{"formula": "ZrSn₃Se₂S₆", "sg": "C2/m", "xc": "r²SCAN", "remark": "doubtful: it includes the strain energy of another functional's geometry", "mixing energy relative to ZrSn₃Se₈ and ZrSn₃S₈ in the P-3m1 structure [meV per atom]": 7.809}